DFT results

| Formula | System | Method | Remark | Result |
|---|---|---|---|---|
| wurtzite AlN with Mg on 8.33% of the cation sites and Ti on 8.33% of the cation sites | (0001) film at +1% biaxial strain, one quasi-random Al40Mg4Ti4N48 cell, uniform polarization reversal through the layered hexagonal structure | DFT-LDA | not checked against measurements | switching barrier 213.2 meV per formula unit; energy of the reversed state relative to the start, with the dopants left in place 5.3 meV per formula unit; spontaneous polarization (half the charge switched along c) 123.9 μC/cm² |
| Zn₂SiO₄ glass | reaction Zn-O + NH3 → Zn-NH2 + H-O of one molecule with one Zn-O bond, at one 2.01 Å bond picked for a low transition state and for a low product, with the attacked Zn bonded to 4 O, and the leaving O to 1 Si and 2 Zn at angles of 94° and 143° to the bond, at the transition state | r2SCAN+rVV10 | a learned potential made the glass; other bonds change too; leaves out any barrier to the bond's final parting | Bader charge of the attacked Zn 1.33 e; Bader charge of the leaving O -1.48 e; Bader charge of the molecule's N -1.38 e; Bader charge of the transferred H 0.62 e |
| diffusion of F along the (101̄2)[12̄10] symmetric tilt GB in hcp Ru | - | RPBE | the same calculation in r2SCAN missed its lab check | activation energy including any defect formation (along [1-210]) 1.00 eV; activation energy including any defect formation (along [10-1-1]) 3.00 eV; activation energy in the easiest direction minus the bulk's -0.95 eV; activation energy in the easiest direction minus the bulk's, plus the segregation energy -1.98 eV |
| bulk ZnTe (F-43m) in which 3.12% of the tellurium sites are occupied by nitrogen (impurity density 5.6×10²⁰ cm⁻³) | non-SOC calculation, ordered array of charge-neutral dopants, undoped r2SCAN+rVV10 cell parameters | TASK on r2SCAN geometries | not checked against measurements | dopant scattering potential for holes (rms matrix element times cell volume, between states 0.52 Å⁻¹ apart and 0.21 eV from the band edge) 67 eV Å³ |